Calculated properties

| Compound | Symmetry | Case | Functional | Theoretical band gap Eg [eV] | experimental value |
|---|---|---|---|---|---|
| Al5GaP3As3 | P31m | - | r2SCANh | 2.17 | - |
| InGaAl3Sb5 | No. 8 | - | rev-vdW-DF2 | 0.41 | - |
| Mo | - | (110) facet, 4.5 Å film | PBE | 0.00 | bulk Mo (Im-3m): band gap 0 eV (a metal, no gap) |
| SnO2 | No. 122 | (110) facet, 6.2 Å film | r²SCAN | 2.09 | bulk SnO2 (tetragonal, P42/mnm): band gap 3.6 eV |
| ordered Ge0.5Si0.5O2 | No. 65 | (100) facet, 9.2 Å film | PBE | 2.35 | - |
| anti-CdCl2-type Cs2O | R-3m | (11-20) surface, 8.2 Å film | HSEsol | 1.65 | Cs2O (R-3m): band gap 2.1 eV (n-type, approximate) |
| Ag3In | P-3m1 | (10-10) surface, 5.2 Å film | rev-vdW-DF2 | 0.00 | - |
| In3AlTeSe3 | P3m1 | - | PBE0 | 1.97 | - |